Computed values

Si2H6S in I41md, no. 109; r2SCAN+D4; theoretical band gap Eg: 5.35 eV
Cs2MnF4 in I4/mmm, no. 139; r2SCAN+rVV10; heat of formation: -3.03 eV per atom
Ca2TiSnO6 in R3, no. 146; r²SCAN; mass density: 4.46 g cm⁻³; energy above the convex hull of competing phases: 57 meV/atom; cohesive energy: 5.83 eV per atom
KTlTe2 in I4/mcm; HSE06; theoretical minimum direct band gap: 1.02 eV